Simulation summary

monoclinic ReS3Se3Ti2 (space group Cm)
functional: r2SCAN+rVV10
crystallographic density D<sub>x</sub>: 5.677 g/cm3
mean nearest-neighbour distance: 2.449 Å
lattice constant a: 12.72 Å
b lattice parameter: 3.299 Å
lattice parameter c: 9.956 Å
cell angle beta (conventional cell): 120.5 °

monoclinic MoWCoNi<sub>2</sub>Si<sub>4</sub> (space group C2), C2 atomic arrangement with 0% mixed pairs
functional: DFT (r2SCAN)
crystallographic density D<sub>x</sub>: 7.551 g/cm3
mean nearest-neighbour distance: 2.326 Å
lattice constant a: 6.686 Å
b lattice parameter: 12.16 Å
lattice parameter c: 6.689 Å
cell angle beta (conventional cell): 113.2 °